InAlPAs in Pmm2, Si substituting for P, 1 in 8 by DFT-PBEsol -> lattice constant a 4.068 Å, lattice constant b 4.094 Å, lattice constant c 5.798 Å, mean distance from the doped site to its 4 nearest neighbours 2.491 Å, change in volume per atom 0.641 %